Compound; Symmetry; Case; lab value; Method; E_form [eV per atom]
triclinic Ba7SrCr8F40; No. 1; -; -; r2SCAN+U; -3.61
hexagonal Th5CSb3; No. 193; -; -; r2SCAN; -0.91
monoclinic Pd8TlTe2; No. 12; -; -; r2SCAN; -0.28
rhombohedral magnesium cyanamide (MgCN2); No. 166; -; formation enthalpy = -60.3 kcal/mol (298 K); r2SCAN; -0.75
Ag3AsS4; P-43m; -; -; r2SCAN; -0.11
Ag2BeSiTe4; I-4; -; -; r2SCAN+rVV10; -0.17
rhombohedral Tl4SrCl6; No. 167; -; -; r2SCAN+rVV10; -1.63
NbPdB; Cmcm; -; -; r2SCAN; -0.66
LiCuAl2Te4; I-4; -; -; r2SCAN+rVV10; -0.60
ZrFe15Pt40; P1; -; -; r2SCAN; -0.28
Li6Cu7; R-3m; -; -; r2SCAN; -0.04
Co2RuPb3; Pmma; -; -; r2SCAN; 0.34
orthorhombic SrSnS3; No. 62; -; -; r2SCAN; -1.29
rhombohedral Th2Fe7; -; -; -; r2SCAN; 0.04
tetragonal thallium bismuth selenide (TlBiSe2); No. 141; nonmagnetic calculation; -; r2SCAN; -0.40
Cd3Te2Se; Cmc21; -; -; r2SCAN+rVV10; -0.58
hexagonal LaNi3Ge2; No. 194; -; -; r2SCAN; -0.58
orthorhombic Y7Pt2Se2; No. 44; -; -; r2SCAN; -1.27
monoclinic rubidium carbonate (Rb2CO3); No. 14; -; formation enthalpy = -1136 kJ/mol, or -1.9623 eV/atom (298 K); r2SCAN; -1.88
hexagonal Ir2In5; No. 194; -; -; r2SCAN; -0.21
orthorhombic La2NiIr2; No. 64; -; -; r2SCAN; -0.65
cubic Ir4Zn3Si; No. 229; -; -; r2SCAN; -0.36
triclinic DyMoO4Br; No. 2; -; -; HSE06; -2.49
rock salt zirconium monoxide; -; nonmagnetic calculation; -; r2SCAN; -2.45
orthorhombic Bi2TiO5; No. 36; -; -; r2SCAN0; -2.03
Sr7CaRh8Te8O48; C2; -; -; r2SCAN; -1.62
orthorhombic cadmium orthovanadate (Cd3V2O8); No. 64; -; -; r2SCAN; -2.03
rhombohedral Ca2Fe2Ni15; No. 166; -; -; r2SCAN; -0.07
Al7BN8; Cm; -; -; r2SCAN+rVV10; -1.51
rhombohedral Fe7Ge3; No. 166; -; -; PBEsol; -0.12
rhombohedral ordered LiBr0.5Cl0.5; No. 166; -; -; r2SCAN; -1.89
cubic Mg6TiO8; No. 225; -; -; r2SCAN; -3.06